Calculated properties

Fe5Mn2Ti (#139), P = 5 GPa by PBEsol+DMFT => largest screened d-shell local moment in the paramagnetic phase 0.669 Bohr magnetons, max. instantaneous d moment 2.058 Bohr magnetons, quasiparticle mass enhancement 1/Z 1.863